Computed values

- C diffusion along the Σ5 (001) twist grain boundary in fcc Ir: DFT (PBEsol) (remark: the same calculation in r2SCAN missed its lab check) E_m(C_i) along [310] 1.25 eV, E_m(C_i) along [-130] 1.25 eV